Simulation summary

Ti3Mo13 (Amm2); SOGGA; near-Fermi-level density of states (DOS, window half-width ≈ 0.4 eV) 0.634 states/eV per atom